GFN1-xTB (tight binding) predicts that ordered GaP0.5As0.5 (P4/mmm) has an elastic constant C44 of 24.33 GPa, a Poisson's ratio (Hill average) of 0.327, a longitudinal speed of sound in a polycrystal of 4.569 km/s, a transverse speed of sound in a polycrystal of 2.316 km/s and an elastic Debye temperature of 289.7 K.

DFT (PBEsol) gives LaAg2Zn2 (1 0 0) (I4/mmm) (8.5 Å thick film) a surface energy of 1.0 J/m2.

DFT (r2SCAN) gives Ca2Co4Ga5Ge (Cm) (pair in the middle configuration) a shortest distance between the two Ge atoms of 3.659 Å.

r²SCAN+D4 predicts that In substituting for Zn in Zn3Al2Se6 (R3) (8.33% In) (remark: doubtful: the moment doesn't fit the electron count, so bands are partly filled on this k-mesh) has a net spin moment of the cell of 0.750 μB and a largest spin moment on one atom of 0.181 μB.

DFT (PBEsol) gives Sc3Zr3MnAs2 (P31m) a lattice constant a of 7.393 Å and a lattice constant c of 3.625 Å.

vdW-DF-cx predicts that a neutral Si vacancy (site 5 of 5) in Ge8Si5C3 (Cm) (48-atom supercell, referenced to the pure elements) (remark: doubtful: it includes the strain energy of another functional's geometry) has a formation energy of 2.4 eV.

DFT (r2SCAN) gives a neutral As vacancy (site 2 of 4) in ordered In0.5Ga0.5P0.5As0.5 (R3m) (48-atom host supercell) (remark: doubtful: the moment doesn't fit the electron count, so bands are partly filled on this k-mesh) a net spin moment of the cell of 0.750 μB and a largest spin moment on one atom of 0.072 μB.

DFT (PBEsol) gives BeHgZnS3 (Imm2) a volume of 19 Å³/atom.